Task: estimate the r2SCAN result for Pd$_{2}$PtAl$_{2}$ in Cmc2$_{1}$, no. 36.
Answer: plasma energy 4.66 eV, r.m.s. Fermi speed 6.55 ×10⁵ m/s, product of electrical resistivity ρ and carrier mean free path λ 15.9 ×10⁻¹⁶ Ω m², lowest free-carrier plasma energy 4.26 eV, maximum plasma frequency 5.17 eV and figure of merit ρλ along the optimal transport axis 13.2 ×10⁻¹⁶ Ω m²

Task: estimate the r2SCAN+rVV10 result for C$_{21}$H$_{19}$N$_{3}$O$_{4}$ in P1, no. 1.
Answer: N 2p electron count per atom (filled states) 3.7 and centre of gravity of the occupied N 2p states with respect to the top of the valence band -4.84 eV

Task: estimate the r2SCAN+rVV10 result for Ti$_{4}$SnTe$_{8}$ in F-43m, no. 216.
Answer: Ti 3d electron count per atom (filled states) 2.8, occupied Ti 3d band center relative to the Fermi level -1.83 eV, Sn 5s electron count per atom (filled states) 1.5, occupied Sn 5s band center relative to the Fermi level -8.17 eV, Sn 5p electron count per atom (filled states) 2.2 and Te 5s electron count per atom (filled states) 1.8

Task: estimate the HSE06 result for Cs$_{2}$CaCuBr$_{5}$ in Cmc2$_{1}$, no. 36.
Answer: calculated direct band gap 3.82 eV and calculated band gap with SOC 3.79 eV

Task: estimate the r2SCAN result for HfTi3Ru4 in Pmmm.
Answer: E$_{f}$ -0.82 eV/atom

Q: What does r2SCAN+rVV10 shifted to the HSE06 gap give for Sb2O2(CO3) in Cm?
A: The RI at 589 nm (6° from the c axis) is 1.98, the real part of the refractive index for E ∥ b at 589 nm is 2.12 and the index of refraction at 589 nm approximately perpendicular to the bc-plane is 2.12.

Task: estimate the r2SCAN+rVV10 result for La6GeP2Te3 in C2/m.
Answer: elastic constant C$_{11}$ 147 GPa, elastic constant C$_{12}$ 21.7 GPa, elastic constant C$_{13}$ 28.2 GPa, elastic constant C$_{22}$ 113 GPa, elastic constant C$_{23}$ 61.9 GPa and elastic constant C$_{33}$ 106 GPa

Q: What does r2SCAN+U give for EuCoO$_{3}$ perovskite?
A: The E$_{f}$ is -2.23 eV/atom.

Task: estimate the r2SCAN result for Y$_{6}$PtSe$_{5}$ in C2/m, no. 12.
Answer: density of states at the Fermi level with spin-orbit coupling 0.28 per eV per atom

Task: estimate the r2SCAN+rVV10 result for C$_{7}$H$_{10}$Cl$_{3}$NO$_{4}$ in P3$_{1}$, no. 144.
Answer: c-axis hole effective mass 21 m₀

Task: estimate the r2SCAN+U result for Mn$_{5}$SnO$_{8}$ in C2, no. 5.
Answer: shear modulus 48.4 GPa, Young's modulus of elasticity 131 GPa, Poisson's ratio 0.35, mass density 5.22 g/cc, bulk modulus (K) 142 GPa and universal anisotropy index A^U 0.66

Q: What does r2SCAN give for Pd$_{7}$SnTe$_{2}$ in I4/mmm, no. 139?
A: The N(E$_{F}$) is 0.46 per eV per atom.

Task: estimate the r2SCAN result for TaNbMnFe in F-43m, no. 216.
Answer: orbital-resolved DOS at E$_{F}$ for Ta 5d (eV⁻¹ per Ta atom) 0.42, orbital-resolved DOS at E$_{F}$ for Nb 4d (eV⁻¹ per Nb atom) 0.49, orbital-resolved DOS at E$_{F}$ for Mn 3d (eV⁻¹ per Mn atom) 0.46 and orbital-resolved DOS at E$_{F}$ for Fe 3d (eV⁻¹ per Fe atom) 0.51

Task: estimate the r2SCAN result for Ti$_{2}$Fe$_{2}$Ni$_{2}$GaAl in P-4m2, no. 115.
Answer: Ga 4s electron count per atom (filled states) 1.2, occupied Ga 4s band center relative to the Fermi level -7.60 eV, Ga 4p electron count per atom (filled states) 2.8, occupied Ga 4p band center relative to the Fermi level -3.49 eV, Al 3p electron count per atom (filled states) 2.7 and occupied Al 3p band center relative to the Fermi level -3.37 eV

Task: estimate the r2SCAN+U result for Sr$_{4}$CaFe$_{5}$O$_{15}$ in P4/m, no. 83.
Answer: shear modulus 101 GPa, Young's modulus of elasticity 251 GPa, Poisson's ratio 0.25, mass density 5.35 g/cc, bulk modulus (K) 166 GPa and universal anisotropy index A^U 0.04

Task: estimate the r2SCAN result for MnCoP$_{6}$ in C2/m, no. 12.
Answer: E$_{f}$ -0.38 eV/atom